Calculations on a surface O atom (bonded to Si, and to Si of the adsorbate; 0.4 Å below the adsorbate-free surface's top heavy atom) beside reacted SiH4 (split into SiH3 (on O) and H (on Si)) on amorphous SiO2 after drying, with 1.4 free OH/nm² and exposed, strained Si centers (surface coverage 0.69 nm⁻²) with HSE06 ΔSCF on r2SCAN+rVV10 geometries (remark: its lab check passed, but had no case like this; one small patch, and a learned potential made the glass; the surface is metastable, as it has a lower form; other products may be lower) yield a core-level O 1s binding energy (from the vacuum level of the adsorbate-free surface, calibrated to one measured line) of 538.21 eV and a core-level O 1s binding-energy shift (relative to the substrate's own line) of 0.06 eV.